Relaxed structures from a DFT study of these cases:
- Mg on Ga's site with added H near the interface of amorphous HfO2 on amorphous InGaZnO4
- Mg on Ga's site near the interface of amorphous HfO2 on amorphous InGaZnO4

They can include metastable forms and reference structures, such as a clean host or a free molecule. Learned potentials proposed many of the starting structures, and made any amorphous part.

A periodic cell (Ga19Hf40In20MgO160Zn20, charge +1), relaxed in r2SCAN:
260
Lattice="11 0 0 0 11 0 0 0 26.3517" pbc="T T T"
O 7.864 1.033 0.087
O 6.067 8.394 0.111
In 1.733 9.313 0.231
O 4.401 5.712 0.43
O 5.194 0.091 0.464
Ga 0.885 4.348 0.715
O 3.452 8.267 0.664
In 9.532 2.181 0.892
O 10.383 5.6 0.884
Zn 5.236 2.039 0.992
O 0.217 7.967 1.121
Zn 6.992 7.509 1.603
O 7.616 9.788 1.555
O 7.189 5.426 1.705
In 4.848 9.571 1.818
O 0.767 10.3 1.85
In 1.891 1.055 1.907
In 9.715 9.579 1.854
O 0.766 2.858 1.988
O 1.863 5.382 1.977
Zn 7.264 0.61 2.058
O 3.67 2.168 2.192
Ga 9.011 5.516 2.237
In 3.663 6.606 2.213
O 6.646 2.426 2.349
O 8.791 7.468 2.292
Ga 0.675 6.784 2.475
O 9.252 0.848 2.638
O 9.233 3.665 2.651
O 5.379 7.762 2.788
O 3.226 10.464 2.833
Zn 2.965 3.787 2.903
Zn 6.223 4.211 2.954
O 2.009 7.84 3.128
O 5.878 10.893 3.397
O 4.524 4.894 3.47
O 10.467 5.946 3.631
Ga 1.644 9.63 3.579
Zn 4.247 0.958 3.712
In 0.117 3.858 3.798
Zn 8.183 2.457 3.889
O 10.333 9.3 3.916
O 1.233 0.632 4.092
O 7.678 6 4.536
In 9.133 7.618 4.523
In 10.201 0.377 4.6
O 2.009 4.027 4.585
In 5.81 7.206 4.77
Ga 6.842 10.404 4.867
O 6.771 3.3 5.018
O 3.703 6.855 4.959
O 7.303 8.676 4.981
O 8.175 0.703 5.241
O 10.197 2.648 5.193
O 3.757 1.748 5.388
O 2.102 9.461 5.433
In 3.658 4.839 5.562
Ga 7.278 4.829 5.907
In 2.04 0.631 6.091
Zn 5.434 2.181 6.084
Ga 3.027 8.042 6.145
O 5.655 5.625 6.332
O 5.985 0.095 6.368
O 9.927 7.529 6.47
O 10.971 10.738 6.488
O 4.776 8.49 6.77
Zn 0.403 8.802 6.78
Ga 10.639 3.066 6.947
Ga 7.742 0.984 7.114
O 0.086 4.782 7.416
O 8.352 4.899 7.403
O 1.827 7.442 7.382
Ga 4.886 10.163 7.536
O 1.011 1.929 7.597
O 3.3 4.523 7.582
Ga 9.775 6.112 7.585
O 6.47 2.279 7.716
O 3.15 10.755 7.722
O 9.2 2.164 7.755
Zn 5.563 6.967 7.76
Zn 1.748 5.626 8.098
O 8.454 10.581 8.079
In 10.405 0.392 8.426
O 7.217 7.268 8.7
O 0.61 9.557 8.835
In 7.84 3.48 8.967
O 5.746 10.489 9.122
Zn 2.044 2.229 9.159
Ga 4.223 4.513 9.265
O 4.577 6.392 9.317
O 10.277 6.718 9.317
In 7.566 9.184 9.299
Ga 2.393 9.981 9.266
Zn 5.558 1.479 9.446
O 3.947 2.661 9.515
O 3.648 8.865 9.939
O 6.112 4.382 10.061
O 2.385 5.444 10.086
Ga 10.914 8.368 10.081
O 7.325 1.851 10.213
O 2.256 0.452 10.329
O 10.202 0.929 10.4
O 9.215 3.947 10.473
Ga 3.166 7.168 10.522
In 6.372 6.539 10.575
O 9.294 9.077 10.618
Ga 9.695 5.69 10.748
O 1.4 2.765 10.936
Mg 5.003 9.983 10.993
O 1.389 7.925 11.099
O 6.573 8.685 11.161
In 8.449 0.575 11.367
O 5.244 1.051 11.467
Zn 0.727 0.612 11.597
In 3.38 1.904 11.61
Ga 1.7 4.443 11.613
O 8.226 6.354 11.622
Zn 6.471 2.982 11.76
O 0.027 5.249 11.924
O 4.55 6.834 11.946
O 3.5 4.004 12.084
In 9.787 3.228 12.412
In 8.539 8.392 12.53
O 0.29 9.972 12.585
O 4.419 9.739 12.836
O 7.907 2.11 12.868
Ga 4.476 5.263 12.897
Ga 1.023 8.334 12.972
O 8.126 10.461 13.043
O 6.15 4.444 13.126
O 10.735 1.572 13.18
O 2.577 1.014 13.309
Zn 5.505 8.309 13.301
O 10.366 7.49 13.376
O 2.002 6.713 13.468
O 1.199 3.925 13.588
Zn 7.722 5.711 13.65
O 7.132 7.549 13.802
O 9.383 4.582 13.971
Zn 10.231 10.71 13.951
Hf 0.218 5.716 14.12
Zn 3.241 10.331 14.172
Hf 1.382 2.136 14.457
Hf 7.405 0.949 14.619
O 4.246 5.499 14.729
O 1.865 8.879 14.728
O 5.631 2.235 15.052
O 4.724 8.214 15.181
Hf 2.989 7.124 15.262
Hf 5.664 4.213 15.381
O 8.942 10.866 15.414
O 0.645 0.316 15.524
O 7.335 5.187 15.649
O 8.401 2.346 15.711
O 6.076 10.826 15.728
O 2.848 2.592 15.843
O 1.64 5.65 15.829
O 0.046 2.799 15.919
O 10.186 6.006 15.901
O 3.347 10.712 16.082
Hf 9.182 4.255 16.177
Hf 4.506 1.259 16.517
Hf 9.977 1.15 16.576
Hf 5.808 9.022 16.708
Hf 1.291 9.74 16.712
O 7.498 8.067 16.906
O 2.39 7.864 17.121
O 10.789 8.261 17.122
O 5.38 4.249 17.32
Hf 0.583 6.408 17.433
Hf 1.756 3.352 17.474
O 10.877 4.338 17.644
O 5.039 7.385 17.81
O 10.464 10.604 17.839
O 8.296 4.625 17.946
O 5.83 1.449 18.037
Hf 6.749 6.094 18.114
Hf 9.028 8.766 18.13
O 9.319 1.998 18.302
O 3.458 2.277 18.262
O 2.234 10.262 18.354
O 2.106 5.144 18.547
O 5.112 9.884 18.501
O 7.961 10.418 18.576
O 1.014 1.981 18.655
Hf 3.524 8.499 18.988
Hf 5.209 3.209 19.14
O 8.1 7.182 19.172
Hf 9.821 3.8 19.302
O 10.579 6.114 19.312
Hf 9.645 0.445 19.644
Hf 6.298 0.232 19.743
Hf 2.539 0.843 19.677
O 5.827 5.3 19.667
O 1.652 7.77 19.677
O 9.963 8.885 19.979
O 6.831 2.497 20.157
O 4.545 1.259 20.367
Hf 1.382 5.763 20.366
O 8.619 4.793 20.535
O 0.486 0.168 20.612
O 4.265 7.588 20.624
O 2.984 9.917 20.607
O 0.423 4.03 20.719
O 9.66 2.228 20.775
O 4.159 3.825 20.775
O 8.095 0.174 20.937
Hf 9.254 6.71 20.892
Hf 0.783 9.116 21.03
O 2.258 1.99 21.384
O 5.973 9.911 21.435
Hf 4.677 5.715 21.565
Hf 7.546 3.521 21.724
O 0.159 7.019 21.748
Hf 0.367 2.242 21.872
O 7.888 7.825 21.851
O 2.552 5.932 21.977
Hf 4.172 9.216 22.237
Hf 4.118 2.326 22.305
O 6.514 5.19 22.267
Hf 7.894 9.775 22.396
O 2.07 8.683 22.598
O 10.052 9.551 22.575
O 4.021 0.215 22.831
O 6.158 2.413 22.875
O 8.961 5.646 22.863
O 5.083 7.37 23.075
O 4.149 4.281 23.194
O 8.698 2.899 23.277
Hf 1.528 6.953 23.442
O 0.597 0.812 23.453
O 0.397 3.398 23.519
Hf 7.252 6.71 23.542
O 8.501 0.11 24.034
O 7.248 8.749 24.117
O 3.26 2.118 24.287
Hf 9.684 4.422 24.355
Hf 10.395 10.417 24.376
O 3.962 9.258 24.502
O 6.112 0.302 24.562
Hf 7.289 1.999 24.58
O 0.093 6.022 24.604
O 2.956 6.332 24.701
Hf 4.113 0.236 24.857
O 5.887 5.822 24.873
O 0.6 8.632 24.887
Hf 1.195 2.064 25
Hf 4.001 4.34 25.155
O 8.479 6.331 25.267
Hf 4.581 7.415 25.303
O 8.239 3.588 25.644
O 5.573 3.059 25.717
Hf 7.261 10.018 25.776
O 10.781 0.813 25.925
O 10.75 3.35 25.925
Hf 10.149 7.269 25.873
O 9.29 9.252 25.928
O 2.266 3.687 26.004
O 2.378 0.384 26.106
Zn 6.856 4.841 26.251

A periodic cell (Ga19Hf40In20MgO160Zn20, charge +1), relaxed in r2SCAN:
260
Lattice="11 0 0 0 11 0 0 0 26.3517" pbc="T T T"
O 7.877 1.036 0.056
O 6.055 8.395 0.106
In 1.728 9.312 0.231
O 4.399 5.697 0.421
O 5.187 0.081 0.464
Ga 0.887 4.33 0.721
O 3.441 8.257 0.656
In 9.534 2.16 0.872
O 10.399 5.598 0.885
Zn 5.228 2.022 0.978
O 0.216 7.959 1.123
O 7.642 9.768 1.532
Zn 6.982 7.495 1.59
O 7.196 5.426 1.671
In 4.846 9.552 1.809
In 1.889 1.038 1.895
In 9.704 9.539 1.857
O 0.747 10.291 1.856
O 0.771 2.842 1.997
O 1.856 5.356 2
Zn 7.259 0.587 2.05
O 3.663 2.152 2.198
Ga 9.011 5.508 2.221
In 3.647 6.588 2.177
O 6.613 2.42 2.345
O 8.785 7.445 2.319
Ga 0.664 6.765 2.478
O 9.242 3.668 2.636
O 9.244 0.887 2.656
Zn 6.181 4.215 2.844
O 5.356 7.732 2.787
O 3.21 10.434 2.827
Zn 2.962 3.772 2.917
O 2.004 7.816 3.14
O 5.853 10.849 3.4
O 4.526 4.882 3.482
O 10.471 5.926 3.648
Ga 1.634 9.605 3.58
Zn 4.233 0.928 3.698
Zn 8.146 2.442 3.788
In 0.11 3.84 3.801
O 10.318 9.283 3.931
O 1.238 0.594 4.102
O 7.662 5.956 4.549
In 9.11 7.587 4.52
In 10.196 0.371 4.578
O 2.006 3.975 4.614
In 5.779 7.116 4.744
Ga 6.829 10.339 4.843
O 6.827 3.225 5.037
O 3.675 6.772 5.009
O 7.262 8.609 5.007
O 8.174 0.625 5.229
O 10.233 2.609 5.213
O 3.751 1.719 5.391
O 2.058 9.405 5.461
In 3.656 4.752 5.599
Ga 7.279 4.772 5.905
Zn 5.473 2.133 5.978
In 2.018 0.616 6.088
Ga 2.985 7.975 6.157
O 5.977 0.062 6.345
O 5.637 5.534 6.347
O 9.91 7.5 6.478
O 10.947 10.737 6.495
Zn 0.382 8.785 6.737
O 4.732 8.442 6.777
Ga 7.763 0.961 7.05
Ga 10.654 3.024 6.958
O 0.088 4.737 7.434
O 8.345 4.862 7.416
O 1.798 7.381 7.416
Ga 4.855 10.126 7.473
Ga 9.774 6.068 7.576
O 1.016 1.894 7.653
O 6.492 2.255 7.663
O 3.297 4.394 7.654
Zn 5.53 6.909 7.742
O 3.139 10.765 7.72
O 9.192 2.145 7.775
Zn 1.757 5.556 8.099
O 8.425 10.604 8.112
In 10.393 0.365 8.441
O 7.185 7.247 8.667
O 0.591 9.532 8.826
In 7.799 3.42 8.947
O 5.694 10.479 9.079
Zn 5.503 1.429 9.202
Zn 2.069 2.179 9.204
Ga 2.363 9.964 9.237
Ga 4.208 4.481 9.333
O 4.543 6.367 9.32
O 10.264 6.636 9.323
In 7.604 9.141 9.263
O 4.001 2.571 9.668
O 3.58 8.787 9.863
O 6.117 4.438 10.033
Ga 10.918 8.294 10.045
O 2.4 5.347 10.134
O 6.995 1.883 10.349
O 2.293 0.391 10.369
O 10.12 0.948 10.4
Ga 3.119 7.106 10.512
O 8.999 3.914 10.594
In 6.366 6.564 10.564
O 9.315 9.023 10.568
Ga 9.641 5.644 10.766
Mg 4.986 9.752 10.783
O 1.45 2.685 10.991
O 1.377 7.875 11.09
O 6.578 8.673 11.108
In 8.333 0.674 11.345
Zn 0.684 0.635 11.57
O 8.213 6.389 11.627
In 3.458 1.809 11.668
Zn 6.74 3.383 11.728
Ga 1.72 4.363 11.679
O 10.995 5.154 11.903
O 4.511 6.902 11.947
O 5.091 0.316 12.061
O 3.569 3.954 12.131
In 9.816 3.248 12.5
In 8.601 8.443 12.502
O 0.261 9.97 12.549
O 4.51 10.07 12.727
O 7.905 2.194 12.867
Ga 4.457 5.323 12.906
Ga 1.023 8.346 12.961
O 8.128 10.516 13.003
O 6.188 4.618 13.138
O 10.762 1.579 13.19
Zn 5.586 8.396 13.29
O 2.604 1.022 13.362
O 10.389 7.477 13.359
O 2.01 6.722 13.462
O 1.217 3.938 13.599
Zn 7.766 5.854 13.751
O 7.231 7.687 13.828
Zn 10.218 10.738 13.923
O 9.375 4.632 14.008
Hf 0.227 5.735 14.146
Zn 3.239 10.37 14.251
Hf 1.392 2.14 14.496
Hf 7.39 0.993 14.604
O 4.261 5.564 14.739
O 1.879 8.926 14.678
O 5.63 2.291 15.02
O 4.655 8.386 15.043
Hf 2.999 7.175 15.256
Hf 5.675 4.263 15.382
O 8.934 10.905 15.383
O 0.648 0.343 15.523
O 8.383 2.385 15.704
O 7.329 5.263 15.706
O 6.068 10.873 15.697
O 1.638 5.699 15.821
O 2.846 2.637 15.856
O 0.025 2.824 15.905
O 10.188 6.036 15.917
O 3.359 10.762 16.136
Hf 9.19 4.279 16.206
Hf 4.526 1.319 16.524
Hf 9.962 1.174 16.565
Hf 5.78 9.053 16.674
Hf 1.268 9.771 16.737
O 7.478 8.126 16.894
O 2.38 7.913 17.095
O 10.783 8.285 17.119
O 5.357 4.228 17.298
Hf 0.592 6.44 17.447
Hf 1.769 3.376 17.502
O 10.889 4.358 17.642
O 5.016 7.384 17.703
O 10.472 10.631 17.819
O 5.846 1.466 18.029
O 8.297 4.636 17.958
Hf 6.745 6.121 18.082
Hf 9.014 8.788 18.12
O 9.327 2.02 18.291
O 3.466 2.294 18.271
O 2.209 10.274 18.369
O 2.116 5.171 18.545
O 5.127 9.882 18.483
O 7.977 10.454 18.565
O 1.021 2.003 18.668
Hf 3.534 8.511 18.977
Hf 5.226 3.223 19.146
O 8.098 7.197 19.148
Hf 9.833 3.813 19.307
O 10.579 6.125 19.308
Hf 9.653 0.461 19.64
O 5.822 5.314 19.628
Hf 6.308 0.242 19.739
Hf 2.556 0.857 19.684
O 1.65 7.779 19.652
O 9.963 8.912 19.96
O 6.848 2.506 20.153
O 4.56 1.27 20.363
Hf 1.386 5.782 20.373
O 8.623 4.801 20.529
O 0.494 0.178 20.61
O 4.273 7.587 20.59
O 3.01 9.926 20.59
O 0.435 4.044 20.718
O 9.673 2.238 20.767
O 4.173 3.833 20.776
O 8.105 0.183 20.931
Hf 9.253 6.713 20.884
Hf 0.779 9.127 21.02
O 2.27 1.999 21.383
O 5.983 9.916 21.42
Hf 4.682 5.726 21.558
Hf 7.556 3.527 21.727
O 0.162 7.027 21.736
O 7.893 7.828 21.838
Hf 0.378 2.245 21.87
O 2.562 5.947 21.973
O 6.519 5.198 22.246
Hf 4.18 9.226 22.23
Hf 4.133 2.335 22.312
Hf 7.898 9.777 22.388
O 2.076 8.693 22.576
O 10.068 9.545 22.557
O 4.032 0.217 22.826
O 6.168 2.416 22.866
O 8.964 5.642 22.854
O 5.083 7.378 23.054
O 4.154 4.285 23.195
O 8.715 2.893 23.267
O 0.605 0.813 23.442
Hf 1.537 6.969 23.443
O 0.411 3.398 23.516
Hf 7.257 6.71 23.536
O 8.515 0.104 24.011
O 7.253 8.746 24.107
O 3.266 2.113 24.287
Hf 9.694 4.42 24.345
Hf 10.402 10.412 24.362
O 3.964 9.255 24.491
O 6.122 0.294 24.558
Hf 7.306 1.987 24.576
O 0.103 6.019 24.588
O 2.957 6.336 24.693
Hf 4.125 0.23 24.855
O 5.899 5.833 24.858
O 0.619 8.623 24.876
Hf 1.205 2.059 24.994
Hf 4.005 4.338 25.161
O 8.496 6.33 25.257
Hf 4.588 7.413 25.292
O 8.251 3.587 25.627
O 5.576 3.055 25.711
Hf 7.276 10.01 25.78
O 10.795 0.801 25.915
O 10.756 3.341 25.923
Hf 10.163 7.264 25.858
O 9.305 9.238 25.898
O 2.271 3.678 26.009
O 2.383 0.376 26.108
Zn 6.869 4.837 26.218

A periodic cell (Ga19Hf40In20MgO160Zn20, charge +1), relaxed in r2SCAN:
260
Lattice="11 0 0 0 11 0 0 0 26.3517" pbc="T T T"
O 7.863 1.058 0.067
O 6.047 8.422 0.102
In 1.717 9.333 0.226
O 4.394 5.713 0.444
O 5.182 0.098 0.472
Ga 0.882 4.354 0.709
O 3.431 8.283 0.665
In 9.534 2.18 0.865
O 10.396 5.628 0.902
Zn 5.213 2.03 0.963
O 0.209 7.986 1.117
O 7.634 9.79 1.54
O 7.208 5.484 1.618
Zn 6.987 7.549 1.587
In 4.83 9.581 1.82
In 9.7 9.561 1.85
In 1.883 1.059 1.895
O 0.736 10.319 1.854
O 0.751 2.858 1.985
O 1.846 5.378 1.991
Zn 7.243 0.612 2.056
O 3.655 2.17 2.194
Ga 8.999 5.545 2.244
In 3.624 6.626 2.182
O 8.789 7.482 2.323
O 6.569 2.455 2.367
Ga 0.646 6.783 2.468
O 9.223 3.703 2.63
Zn 6.105 4.28 2.643
O 9.209 0.94 2.678
O 5.351 7.76 2.778
O 3.201 10.464 2.842
Zn 2.941 3.799 2.878
O 1.981 7.84 3.137
O 5.853 10.878 3.424
O 4.521 4.894 3.45
Ga 1.612 9.631 3.579
Zn 4.231 0.966 3.707
O 10.466 5.951 3.658
Zn 8.11 2.491 3.761
In 0.095 3.856 3.789
O 10.32 9.319 3.925
O 1.23 0.622 4.111
O 7.662 5.971 4.461
In 9.11 7.627 4.515
In 10.187 0.405 4.584
O 1.995 3.981 4.582
In 5.768 7.139 4.725
Ga 6.818 10.353 4.872
O 3.661 6.776 4.97
O 7.252 8.617 5.018
O 10.228 2.632 5.212
O 6.912 3.139 5.17
O 8.189 0.584 5.282
O 3.76 1.753 5.413
O 2.057 9.426 5.453
In 3.653 4.75 5.556
Ga 7.287 4.797 5.811
Zn 5.489 2.115 6.021
In 2.024 0.626 6.093
Ga 2.974 7.976 6.125
O 5.65 5.539 6.291
O 5.968 0.074 6.386
O 9.911 7.555 6.468
O 10.939 10.755 6.508
O 4.732 8.429 6.736
Zn 0.394 8.82 6.749
Ga 10.652 3.052 6.949
Ga 7.784 0.976 7.077
O 8.36 4.95 7.317
O 0.081 4.763 7.439
O 1.785 7.402 7.389
Ga 4.842 10.086 7.495
O 0.996 1.908 7.642
O 3.283 4.426 7.59
Ga 9.801 6.125 7.56
Zn 5.55 6.902 7.707
O 3.131 10.756 7.723
O 6.516 2.233 7.786
O 9.182 2.201 7.791
Zn 1.759 5.582 8.081
O 8.415 10.668 8.211
In 10.406 0.382 8.456
O 7.185 7.24 8.662
In 7.789 3.597 8.812
O 0.59 9.547 8.858
Zn 5.359 1.387 9.112
O 5.653 10.454 9.099
Zn 2.019 2.189 9.203
Ga 4.171 4.482 9.28
O 4.563 6.328 9.264
O 10.215 6.645 9.335
In 7.568 9.147 9.272
Ga 2.384 9.944 9.264
O 3.939 2.606 9.579
O 3.626 8.774 9.848
O 6.147 4.356 10.009
O 2.389 5.353 10.091
Ga 10.901 8.302 10.076
O 2.308 0.405 10.363
O 10.104 0.985 10.417
Ga 3.138 7.108 10.512
O 8.879 3.852 10.582
In 6.323 6.583 10.566
O 9.305 9.05 10.597
Ga 9.578 5.604 10.747
O 6.458 1.523 10.781
O 1.404 2.693 10.975
Mg 4.965 9.806 10.974
O 1.383 7.859 11.071
O 6.606 8.69 11.09
In 8.384 0.6 11.396
Zn 0.721 0.619 11.581
O 5.432 0.825 11.645
In 3.486 1.861 11.622
Ga 1.706 4.377 11.646
O 8.165 6.344 11.62
Zn 6.831 3.426 11.739
O 10.948 5.104 11.849
O 4.521 6.764 11.86
O 3.535 3.949 12.096
In 9.89 3.215 12.505
In 8.526 8.407 12.499
O 0.302 9.95 12.547
O 7.988 2.18 12.822
O 4.266 9.587 12.75
Ga 4.455 5.27 12.905
Ga 1.051 8.313 12.952
O 8.059 10.481 13.043
O 10.805 1.525 13.196
O 6.178 4.562 13.166
O 2.701 1.052 13.327
O 10.378 7.456 13.319
O 2.001 6.673 13.433
Zn 5.512 8.389 13.436
O 1.179 3.909 13.571
Zn 7.746 5.813 13.766
O 7.167 7.631 13.82
O 9.378 4.609 13.997
Zn 10.298 10.681 13.964
Hf 0.21 5.724 14.138
Zn 3.305 10.309 14.174
Hf 1.448 2.111 14.478
Hf 7.415 0.945 14.614
O 4.235 5.506 14.728
O 1.833 8.846 14.729
O 5.661 2.255 15.048
Hf 2.983 7.141 15.262
O 4.699 8.227 15.288
Hf 5.658 4.231 15.402
O 8.977 10.877 15.378
O 0.683 0.319 15.508
O 8.43 2.352 15.686
O 7.332 5.204 15.698
O 6.104 10.829 15.717
O 2.888 2.633 15.841
O 1.63 5.661 15.818
O 0.088 2.802 15.909
O 10.185 6.017 15.913
O 3.348 10.741 16.062
Hf 9.188 4.259 16.205
Hf 4.53 1.267 16.516
Hf 10.005 1.16 16.561
Hf 1.303 9.733 16.714
Hf 5.834 9.024 16.756
O 7.518 8.048 16.91
O 2.401 7.853 17.128
O 10.803 8.258 17.125
O 5.364 4.255 17.329
Hf 0.598 6.413 17.448
Hf 1.768 3.356 17.48
O 10.885 4.337 17.644
O 10.485 10.606 17.809
O 5.087 7.391 17.883
O 5.851 1.461 18.026
O 8.306 4.607 17.968
Hf 6.75 6.098 18.135
Hf 9.036 8.752 18.127
O 9.332 1.99 18.28
O 3.467 2.268 18.255
O 2.248 10.255 18.347
O 2.115 5.143 18.548
O 5.107 9.907 18.509
O 7.965 10.405 18.549
O 1.024 1.978 18.647
Hf 3.548 8.491 18.998
Hf 5.212 3.205 19.147
O 8.117 7.177 19.182
Hf 9.832 3.787 19.306
O 10.589 6.115 19.317
Hf 9.665 0.427 19.625
Hf 6.309 0.242 19.735
Hf 2.558 0.837 19.67
O 5.845 5.278 19.686
O 1.665 7.763 19.673
O 9.979 8.913 19.967
O 6.842 2.493 20.149
O 4.557 1.268 20.362
Hf 1.39 5.761 20.374
O 0.506 0.165 20.602
O 8.644 4.784 20.552
O 4.267 7.586 20.641
O 2.996 9.917 20.603
O 9.69 2.203 20.748
O 0.435 4.025 20.72
O 4.156 3.828 20.781
O 8.109 0.169 20.912
Hf 9.263 6.706 20.903
Hf 0.798 9.117 21.023
O 2.269 1.986 21.373
O 5.981 9.924 21.433
Hf 4.677 5.715 21.576
Hf 7.522 3.536 21.715
O 0.169 7.024 21.744
O 7.893 7.836 21.841
Hf 0.38 2.224 21.858
O 2.555 5.932 21.985
Hf 4.181 9.223 22.239
Hf 4.119 2.331 22.31
O 6.518 5.206 22.274
Hf 7.896 9.784 22.384
O 2.078 8.689 22.594
O 10.061 9.553 22.566
O 4.027 0.221 22.83
O 6.154 2.413 22.865
O 8.969 5.677 22.868
O 5.087 7.394 23.079
O 8.701 2.908 23.238
O 4.155 4.286 23.205
O 0.608 0.813 23.449
Hf 1.536 6.964 23.445
O 0.405 3.393 23.506
Hf 7.25 6.736 23.538
O 8.508 0.127 24.013
O 7.258 8.766 24.112
O 3.252 2.114 24.284
Hf 9.707 4.415 24.314
Hf 10.394 10.421 24.361
O 3.952 9.266 24.503
O 6.114 0.303 24.564
Hf 7.3 1.994 24.565
O 0.099 6.022 24.599
O 2.956 6.343 24.706
Hf 4.117 0.241 24.854
O 5.882 5.846 24.863
O 0.606 8.634 24.879
Hf 1.204 2.071 24.994
Hf 4.018 4.354 25.172
O 8.476 6.352 25.272
Hf 4.579 7.429 25.303
O 8.266 3.588 25.606
O 5.577 3.058 25.704
Hf 7.27 10.029 25.782
O 10.785 0.823 25.917
O 10.758 3.367 25.915
Hf 10.156 7.275 25.859
O 9.298 9.257 25.906
O 2.276 3.689 26.014
O 2.377 0.391 26.112
Zn 6.949 4.9 26.158
